Calculations on a regular Si atom (as a self-trapping site) near the interface of SiO2 on Si(110) (4.4 Å into the amorphous SiO2 from interface 1, at a site bonded to 4 O, Fermi level at the VBM of Si) with r²SCAN (remark: one site in one model; not checked against measurements) yield a formation energy relative to the as-built neutral site at charge 0 of 0.00 eV.
With r²SCAN, we obtain for a regular O atom (as a self-trapping site) near the interface of SiO2 on the polar faces of 4H-SiC (model 3) (1.1 Å into the amorphous SiO2 from interface 1, the Si face, (0001), of 4H-SiC against SiO2, at a site bonded to 2 Si, Fermi level at the VBM of 4H-SiC) (remark: one site in one model; not checked against measurements) a formation energy relative to the as-built neutral site at charge 0 of 0.00 eV.